DFT results

amorphous In-Ga-Zn oxide (In:Ga:Zn = 3:2:1), O atom (neighbours Ga at 2.02 Å (which has 4 O), In at 2.17 Å (6 O), In at 2.23 Å (6 O), In at 2.23 Å (5 O); 2.44 Å from the defect) at an O vacancy holding one H (charge +1; as H on metal; the missing O was bonded to 2 In and 1 Ga; nearest metals Ga at 1.8 Å, In at 2.2 Å, In at 2.3 Å, In at 3.6 Å and Ga at 3.7 Å) by LAK ΔSCF on r²SCAN geometries (remark: not checked against measurements; a learned potential made the glass; without the cell's charged background, about 0.2 eV higher per unit of positive charge) -> O 1s core-level binding energy shift relative to the O average in the defect-free film -0.40 eV
molybdenite (molybdenum disulphide) [P63/mmc], titanium substitutional on molybdenum next to an oxygen substitutional on sulfur, 2H polytype, at the measured lattice, charge -2, Cs symmetry, local vibrational mode: the highest of 3 by DFT-PBEsol -> harmonic frequency ω 539 cm^-1
α-cristobalite SiO2(101) surface with 4.9 single silanol groups per nm², band of the Ru-C stretch of CH bonded to two C and Ru (one mode per cell) at the reacting site before the step O-Ru(C5H5)* + HCOOH → O-Ru(O2CH)* + CpH (earlier: RuCp2 binds at O-H and loses Cp as CpH), slab model with a cell area of 1.6 nm² by rev-vdW-DF2 -> mean length of the bonds involved in the stretch 2.093 angstrom
an extra Sn atom in hydrogenated amorphous silicon, with 10% H, charge 0, mean over cells' lowest sites by PBEsol on r²SCAN geometries (remark: not checked against measurements; a learned potential made the glass; the glass settled further in some cells; this method may prefer other sites) -> insertion energy relative to bulk Sn 0.24 eV, solution energy relative to a free Sn atom -3.33 eV
cubic molybdenum [Im-3m], B-O pair (interstitial B and interstitial O), supercell of 108 sites, pair distance 2.92 Å, 1 shared host neighbour, B with 6 and O with 5 neighbouring Mo by RPBE on rescaled r²SCAN geometries (remark: not checked against measurements; the interaction reaches far, so further shells and periodic images may matter) -> binding energy E_b (positive values indicate an attractive interaction) 0.477 eV
hydroxylated α-Al2O3(0001) slab carrying 15.3 bridging OH groups per square nanometer of surface, C atom (in a molecule with no bond to the surface; bonded to 3 H and C; one of 6 alike) of intact adsorbed W(NtBu)2(NMe2)2, areal coverage of 0.73 per square nanometer by HSE06 ΔSCF on r²SCAN+rVV10 geometries (remark: not checked against measurements) -> core-level C 1s binding-energy shift (relative to C bonded to 3 H and C in gaseous W(NtBu)2(NMe2)2) -0.76 eV
adsorbate-free Rh (111) facet, Ti atom (in I3Ti; bonded to 3 I, and to 4 Rh of the surface) of reacted TiI4 (split into I3Ti (on Rh) and I (on Rh)), areal coverage of 1.01 per square nanometer by PBEsol ΔSCF on r²SCAN+rVV10 geometries (remark: not checked against measurements; other products may be lower; less sure for a transition metal in a compound) -> core-level Ti 2p3/2 binding-energy shift (relative to Ti bonded to 4 I in gaseous titanium tetraiodide, after adding the adsorbate-free surface's work function) -3.17 eV
pristine C54 TiSi2(001), surface Si atom (bonded to 2 Si and 4 Ti, and to Ti of the adsorbate; 0.1 Å below the adsorbate-free surface's top heavy atom) beside reacted TiCp(NMe2)3 (split into C6H18N3Ti (on Si and Ti) and C5H5 (on Ti)), areal coverage of 0.64 per square nanometer by r²SCAN ΔSCF on r²SCAN+rVV10 geometries (remark: its lab check passed, but had no case like this; the thin slab distorts; the surface is metastable, as it has a lower form; other products may be lower) -> Si 2p3/2 BE (vs. E_F, one-point calibration to experiment) 98.81 eV, Si 2p3/2 relative binding energy (substrate line set to zero) -0.16 eV, initial-state Si 2p3/2 chemical shift referenced to the substrate signal -0.07 eV, final-state contribution to the Si 2p3/2 core-level shift relative to the substrate peak -0.09 eV
non-crystalline Al2O3 layer over a non-crystalline InGaZn4O7 underlayer, Zn atom (bonded to 4 O at 1.96 to 2.13 Å; 4.1 Å from the defect's centre; 1.3 Å into the amorphous Al2O3 from the interface) at C on O's site with added H (charge +7; 2.8 Å into the amorphous InGaZn4O7 from the interface) in a stack by HSE06 ΔSCF (remark: atoms' shifts narrowly missed their lab check; one small model of the interface; includes a wider rearrangement of the stack; an unsure alignment; atoms move off their sites; includes this model's interface dipole) -> ΔE_B(Zn 2p) referenced to the average line position inside the a-InGaZn4O7 layer without the defect 2.00 eV
reaction Ni(CH2CHCH2)(Cp)* → Ni(Cp)* + CH2CHCH2* on Ni/Si-terminated NiSi(111) precovered with 7.8 Ni per nm², periodic surface cell of 1.16 square nanometres by harmonic transition-state theory on rev-vdW-DF2 (remark: this method missed its lab check on clean surfaces' barriers; an adsorbed state may be short-lived; the barrier may be far too high, as the top wasn't joined to the reactant; a lower path, on which other bonds change too, may exist; no saddle, as the path falls straight to the products; may be too fast, as any rise to the separated fragments isn't counted) -> log10 of the rate constant of the forward reaction in s⁻¹ at 200 °C 9.4, log10 of the rate constant of the forward reaction in s⁻¹ at 300 °C 10.0, log10 of the rate constant of the forward reaction in s⁻¹ at 400 °C 10.4
zinc(II) oxide, sulfur substitutional on oxygen next to a copper substitutional on zinc, charge +1, spin 1, about Cs symmetry, nucleus: Zn with 4 O at 1.94 to 2.03 Å, 3.03 Å from the atom with the most spin by DFT-HSE06 -> quadrupole coupling constant of ⁶⁷Zn 15.1 MHz, η_Q 0.29, ∫(ρ↑ − ρ↓) dV over the atom's Voronoi cell 0.004 electrons, N_s↑ − N_s↓ in the atom's PAW sphere -0.002 electrons, N_d↑ − N_d↓ in the atom's PAW sphere 0.005 electrons
gallium(III) arsenide, silicon substitutional on arsenic next to a gallium antisite on the arsenic site, charge 0, spin 1/2, about C1 symmetry, nucleus: As with 4 Ga at 2.45 to 2.47 Å, 4.04 Å from the atom with the most spin by DD-PBE0 on HSE06 geometries (remark: sensitive to the k-mesh; the isotropic part lacks core polarization) -> isotropic hyperfine coupling to arsenic-75 25.4 MHz, ⁷⁵As anisotropic hyperfine constant b (A∥ = a + 2b) 22.1 MHz